* Pt6SiGe2 (P-6): PET-OMat-S (machine-learned potential) (remark: doubtful: the cell and its end members may not have kept one structure) energy of mixing ΔE_mix (reference states: Pt2Si and Pt2Ge, both in space group P-62m) 4.583 meV atom⁻¹